DFT results

YNiZn₃ [No. 11] by r²SCAN+rVV10 -> volume 16.5 Å³/atom
Cs₂PoAt₆ [No. 225], (111) slab, 20.7 Å film by HSE -> electron affinity 4.17 eV
Pu2Pd2In [P4/mbm], (100) surface, 3.7 Å film by PBEsol+SOC (remark: not the ground state) -> surface energy 1.37 J/m2
HfTiMoPd [P4mm] by r²SCAN+rVV10 -> density of states within about 0.2 eV of the Fermi level 0.643 states/eV per atom, mean Fermi velocity 3.931 10⁵ m/s